Compound	Space group	System	Functional	Remark	Result
HZO	Pc	aluminum–tungsten complex (Al_Zr–W_Hf), polar orthorhombic phase, Hf and Zr in alternate (001) planes, charge -3, spin 1, about C1 symmetry, nucleus: W with 6 O at 2.09 to 2.26 Å and 1 Zr at 2.77 Å, part of the defect and with the most spin	r2SCAN on HSE06 geometries	-	net spin on the atom (in its Voronoi cell) 1.523 electrons
intermetallic ScAl	Pm-3m	freestanding 3.1 nm thick membrane with (110) surface orientation, made, 13-layer slab	r2SCAN meta-GGA	not checked against measurements	excess energy over the bulk crystal (0 K) 0.106 eV/atom; excess energy per nominal surface area (0 K) 1.37 J/m²
amorphous In-Ga-O with In:Ga = 1:1	-	In atom (with a share of the trapped electrons; neighbours O at 2.10, 2.18, 2.29, 2.35 and 2.39 Å; nearest metal In at 2.79 Å; 2.73 Å from the defect) at interstitial H (charge -1; as a hydroxyl; nearest metals Ga at 2.3 Å, Ga at 2.6 Å, In at 2.6 Å, Ga at 2.7 Å and In at 2.7 Å)	r2SCAN meta-GGA	a learned potential made the glass; metals trap two of the electrons, and in HSE06 such forms are almost never as stable as charge +1; includes a lasting rearrangement of the glass	gain of s electrons in the atom's sphere (relative to the same atom without the defect) 0.07
amorphous Ga2O3	-	Ga atom (neighbours O at 1.91, 1.91, 1.95, 1.96, 1.98 and 2.29 Å; nearest metal Ga at 2.88 Å; 2.48 Å from the defect) at interstitial H (charge +1; as a hydroxyl; nearest metals Ga at 2.4 Å, Ga at 2.5 Å, Ga at 2.5 Å, Ga at 2.6 Å and Ga at 3.0 Å)	HSE06 on r2SCAN geometries	such values missed their lab check; a learned potential made the glass	quadrupole coupling C_Q of ⁷¹Ga 11.8 MHz; field-gradient asymmetry η 0.68
additional La atom in carbon-doped oxide (SiCOH) with one methyl per Si atom	-	defect charge +1, ensemble average over cells	r2SCAN+rVV10 on r2SCAN geometries	not checked against measurements; the glass is a bond-switching model; a saddle is unconfirmed; a lower path may be missing; charge or spin leaves the guest in some cells	barrier to migrate 10 Å from its lowest site 3.32 eV
Al(N(CH3)2)3Br* ⟶ Al(N(CH3)2)3* + Br* over Al-terminated D023-ZrAl3(110)	-	-	r2SCAN+rVV10//rev-vdW-DF2	the same calculation in rev-vdW-DF2 missed its lab check	activation barrier from the adsorbed reactant 0.68 eV
hydroxylated α-Al2O3(0001) surface with 15.3 bridging OH groups per nm²	-	C atom (in C4H10AlO; bonded to 2 H, C and Al) of the adsorbed product of the step O-AlEt2* + H2O2 → O-AlEt(OEt)* + H2O (earlier: AlEt3 monomer binds at O-H and loses Et as C2H6), coverage 0.73 × 10¹⁴ cm⁻²	r2SCAN+rVV10	the product may have lower forms	bond length C-H 1.10 Å; bond length C-C 1.54 Å; bond length C-Al 1.98 Å; height above the adsorbate-free surface's top heavy atom 2.7 Å
baddeleyite (zirconia)	-	germanium–titanium complex (Ge_Zr–Ti_Zr), charge +1, spin 1/2, about C1 symmetry, nucleus: Ge with 5 O at 1.86 to 1.97 Å, part of the defect, 2.82 Å from the atom with the most spin	r2SCAN on HSE06 geometries	a lower, rearranged state exists	quadrupole coupling eQVzz/h of ⁷³Ge -24.1 MHz; net spin on the atom (in its Voronoi cell) -0.005 electrons